First-principles data

According to r2SCAN meta-GGA, RhMo5Nb6 in Immm has a density of electronic states g(E) within roughly 0.4 eV on either side of the Fermi level of 0.560 states/eV per atom.
According to PET-OMAD-S (machine-learned potential), the (100) surface plane of InCu2Sc2 in P4/mbm (7.1 Å thin film) has a specific surface energy of 1.49 J/m^2.